Task: estimate the HISS result for Mo(i) in m-hafnia (spin magnetic moments of 2 and 1 μB in charge states +4 and +3, respectively) (remark: the spin is unsure; an unsure charge correction; this method missed its lab check).
Answer: transition level above valence band (+4/+3) 2.44 eV and transition level below conduction band (+4/+3) 4.13 eV